Calculated properties

Cu4Ge2SeSTe4 in Cm by OFR2 (remark: doubtful: it includes the strain energy of another functional's geometry) => formation energy referenced to the Imm2 phases of Cu$_{2}$GeSeTe$_{2}$ and Cu$_{2}$GeSTe$_{2}$ 1.171 meV/atom